Calculated properties

DFT-r2SCAN run on amorphous form of InGaZnO4, In atom (bonded to 5 O; 3.66 Å from the defect) at an O vacancy holding one H (charge +1; as H on metal; the missing O was bonded to 1 In, 2 Ga and 1 Zn; nearest metals Ga at 1.8 Å, Zn at 2.1 Å, In at 2.3 Å, Ga at 2.3 Å and Ga at 3.4 Å) (remark: such values missed their lab check, which had only other elements; a learned potential made the glass) finished: quadrupole coupling C_Q of ¹¹⁵In = -154 MHz, field-gradient asymmetry η = 0.77